Calculations on O2 adsorbed on Ru(0001) precovered with 1.3 dmpd per nm² (1.59 nm² cell, dmpd: 2,4-dimethylpentadienyl) with rev-vdW-DF2 (remark: an adsorbed state may be short-lived; only a state on top of the layer, and a chemisorbed one may have been missed) yield an O–O bond distance in the adsorbate of 1.25 Å.
With PBEsol on HSE06 geometries, we obtain for a complex of chromium in an interstitial position and an aluminum substitutional in diamond cubic silicon (charge +1, spin 2, about Cs symmetry, nucleus: Si with 4 Si at 2.33 to 2.36 Å, 4.88 Å from the atom with the most spin) a site spin magnetisation (Voronoi-cell integration) of 0.026 electrons.
Calculations on gaseous MnH(CO)5 with ωB97M-V//PBE0-D3(BJ) yield a ground-state multiplicity of 1.
Calculations on the reactant complex of the gas-phase abstraction Mo(N(CH3)2)4 + OH → Mo(CH3NCH2)(N(CH3)2)3 + H2O (doublet state) with r2SCAN-D4//ωB97X-D3(BJ) (remark: not checked against measurements) yield an enthalpy minus the summed enthalpies of the isolated reactants, all at 298 K of -311.6 kJ/mol.
With r2SCAN+rVV10//rev-vdW-DF2, we obtain for the transformation of surface-bound Mo(NH2)Cl4 into surface-bound Mo(HCl)(NH)Cl3 on the Mo/N-terminated (001) facet of β-phase Mo2N (remark: the same calculation in rev-vdW-DF2 missed its lab check; may include the slab's own magnetism) an E_TS − E_IS, with the adsorbed reactant as initial state of 1.97 eV.
Calculations on tetragonal (P42/nmc) Hf0.5Zr0.5O2 with Ga on 6.25% of the cation sites and Ta on 6.25% of the cation sites (stress-free, one quasi-random Hf14Zr14Ga2Ta2O64 cell) with DFT (LDA) (remark: not checked against measurements; the cell is held, and may deform if free) yield a mean electronic dielectric constant of 5.37.
Calculations on a Cl atom (bonded to Ta of the surface) of reacted ClF3 (split into Cl (on Ta) and 3 × F (on Ta)) on distorted form of the adsorbate-free c-TaN(100) surface (coverage 0.65 × 10¹⁴ cm⁻²) with PBEsol ΔSCF on r2SCAN+rVV10 geometries (remark: not checked against measurements; the thin slab distorts; the surface is metastable, as it has a lower form; the slab is probably too thin, so it may be 0.4 eV off; other products may be lower) yield a Cl 2p3/2 binding energy shift relative to Cl bonded to 3 F in gas-phase ClF3, with the work function of the adsorbate-free surface added of -10.81 eV.
Calculations on P on Al's site in wurtzite AlN [P63mc] (charge -2, P relaxed off the site, no free-carrier scattering, 1e20 defects/cm³, 300 K, relaxation-time approximation) with HSE06 (partly with r2SCAN force constants) + T-matrix and Boltzmann transport (remark: the same calculation in r2SCAN missed its lab check on dopants that give free carriers; the defect's scattering is probably a little low) yield a frequency below which phonons carry 50% of the heat of 4.4 THz and a MFP below which phonons contribute 50% of the lattice thermal conductivity of 86 nm.
Calculations on gaseous SbH2(NEtMe)⁻ (doublet, anion of: (ethylmethylamido)dihydridoantimony) with ωB97X-D3(BJ) (remark: the ion is at best metastable) yield a Hirshfeld atomic charge of Sb of -0.20 e, an algebraically smallest Hirshfeld (stockholder) charge on one hydrogen atom bound solely to the central antimony of -0.19 e, a maximum Hirshfeld charge q of an individual terminal H on the central Sb atom of -0.10 e, a Hirshfeld charge on the NEtMe ligand of -0.50 e, a Hirshfeld N_α − N_β for the Sb atom of 0.62 and a minimum Hirshfeld N_α − N_β for one terminal H on the central Sb of 0.01.
Calculations on Li single atom + V_Se(top) + V_Se(bottom), nearest pair, in free-standing 1T-PtSe2 monolayer (saddle-point geometry for through-sheet diffusion) with r2SCAN+rVV10 yield an E_def of the sheet of 0.90 eV.
With ωB97X-D3(BJ), we obtain for gaseous ZrF4(NH3)⁻ (doublet, anion of: amminetetrafluorozirconium) (remark: the ion is at best metastable) a highest fluorine atomic spin population (Hirshfeld) of 0.03 and a NH3 Hirshfeld spin population of 0.10.
With DFT (r2SCAN), we obtain for S on O's site in alpha-quartz SiO2 [P3221] (charge 0) (remark: such values missed their lab check; the frozen core may make Si's shifts 10 to 20% too large) an initial-state Si 2p core-level binding-energy shift relative to the perfect crystal (single atom 2.1 Å from the defect center, lower value of the 2 inequivalent sites at that distance) of -0.01 eV, an initial-state chemical shift of the silicon 2p binding energy, referenced to the perfect lattice, for the atom with the higher value of 2 distinct kinds lying 2.1 Å from the centre of the defect of 0.07 eV, an initial-state ΔBE(Si 2p) vs. defect-free crystal (single atom at r = 3.2 Å from defect center) of 0.02 eV, an initial-state ΔBE(Si 2p) vs. defect-free crystal (single atom at r = 3.5 Å from defect center) of 0.06 eV and an initial-state ΔBE(Si 2p) vs. defect-free crystal (single atom at r = 4.4 Å from defect center) of 0.08 eV.
Calculations on tetrakis(dimethylamido)hafnium adsorbed on a full inhibitor layer of (dimethylamino)trimethylsilane (bound by SiMe3(NMe2) → SiC4H12N* + CH3*; 0.9 per nm²) on Al2O3 (amorphous, bare surface) (1.11 nm² supercell) with rev-vdW-DF2//r2SCAN+rVV10 (remark: not checked against measurements; one patch of a glass that a learned potential made) yield a molecular E_ads, negative for exothermic adsorption of -0.97 eV.
With PBE0-D3(BJ)//ωB97X-D3(BJ), we obtain for the gas-phase dissociative electron attachment e⁻ + Sn(NEtMe)2 → Sn(NEtMe)⁻ + NEtMe (remark: not checked against measurements) a thermodynamic threshold energy at 0 K of 1.69 eV.
Calculations on gaseous SiCl3Br⁻ (doublet, anion of: bromotrichlorosilane) with ωB97X-D3(BJ) yield a Hirshfeld atomic charge of Si of 0.14 e, a minimum Hirshfeld atomic charge q(Cl) of -0.31 e, a max. Hirshfeld charge on one Cl atom of -0.23 e, a Hirshfeld atomic charge of Br of -0.38 e, a Hirshfeld N_α − N_β for the Si atom of 0.48 and a minimum stockholder (Hirshfeld) spin population at an individual Cl atom of 0.04.
Calculations on zirconium substituting for silicon in zincblende Si0.5Ge0.5 [F-43m, cubic] (alloy with ordered site occupancies, energetically preferred defect structure taken separately for each charge) with hybrid DFT (HSE06) (remark: not checked against measurements) yield a formation energy relative to the unstrained crystal at -1.5% hydrostatic volume strain, defect charge 0 of 56 meV, a formation energy relative to the unstrained crystal at +1.5% hydrostatic volume strain, defect charge 0 of -61 meV, a strain-induced change in formation energy of the defect in charge state 0, most favourable orientation, (001) biaxial strain of -2% of 56 meV, a strain-induced change in formation energy of the defect in charge state 0, most favourable orientation, (001) biaxial strain of +2% of -142 meV, a change in defect formation energy at -1% strain under uniaxial stress along [110] for charge state 0, most favorable orientation of -41 meV and a change in defect formation energy at +1% strain under uniaxial stress along [110] for charge state 0, most favorable orientation of -85 meV.